DFT results

The (331) surface plane of cubic Na₂Sr₆Ir (Fm3̄m) was studied in r²SCAN (remark: perhaps lowered by a distortion), where its surface energy per unit area equals 0.31 J/m2.
The (110) surface plane of orthorhombic Hf₈Ni₄N (Imma) (NM calculation) was studied in r²SCAN, where its surface energy per unit area equals 2.29 J/m2.